Computed values

At the hybrid DFT (HSE06) level, a (100)-oriented surface of Rb2NiH4 [I4/mmm, #139] (14.6 Å thick layer) shows an electron affinity χ of 1.7 eV.

According to DFT (r2SCAN), the (001) surface of CrSbSe [P213] (9.4 Å film) has an electron affinity χ of 4.8 eV.

According to vdW-DF-C09, a (010) film of MgCdZnTe3 (about 9 Å thick (on the ordered crystal's own axes)) has an electron affinity χ of 3.3 eV.

At the DFT-PBEsol level, a (010)-oriented surface of LiC2HO2 [P-1, #2] (9.4 Å thick layer) shows an electron affinity χ of 3.3 eV.

At the DFT (r2SCAN) level, the (001) surface of ScAsSe [Pnma] (13.6 Å film) shows an electron affinity χ of 4.6 eV.

According to hybrid DFT (HSE06), a (001)-oriented surface of CsTiTe2 [C2/c, #15] (5.9 Å thick layer) has an electron affinity χ of 3.7 eV.

At the DFT (r2SCAN) level, a film, in (11-20) orientation, of RbMgCrBr6 (~10 Å thick) shows an electron affinity χ of 5.5 eV.

At the HISS level, the (11-20) surface of HfTi2SiC4 [P3m1] (5.0 Å film) shows an electron affinity χ of 2.9 eV.

According to r2SCAN+D3(BJ), the (001) surface of Na4UO5 [I4/m] (4.6 Å film) has an electron affinity χ of 1.9 eV.

At the HSE12s level, a (100)-oriented surface of RbCl3 [P-1, #2] (22.0 Å thick layer) (remark: doubtful: the run may have ended in a false, metastable or unconverged electronic or spin state) shows an electron affinity χ of 4.2 eV.

According to TASK, a film, in (110) orientation, of magnesium acetylide (roughly 14 Å in thickness, outermost C sites occupied by Ge) has an electron affinity χ of 3.7 eV.

At the rVV10 level, a sheet of ThOI2 [R3m] (1 layer) shows an electron affinity χ of 4.3 eV.

At the DFT (LDA) level, a 2D form of NaAlP2Se6 [C2, #5] (number of layers: 1) shows an electron affinity χ of 4.1 eV.

According to DFT-PBEsol, a (11-20)-oriented surface of Al5As2Sb3 [R3m, #160] (4.2 Å thick layer) has an electron affinity χ of 3.8 eV.

At the DFT (LDA) level, the (001) surface of CsAuSe2S [C2/c] (10.6 Å film) shows an electron affinity χ of 3.5 eV.

According to r2SCAN+rVV10, a (100)-oriented surface of Pb4SnSe5 [C2/m, #12] (6.2 Å thick layer) has an electron affinity χ of 3.9 eV.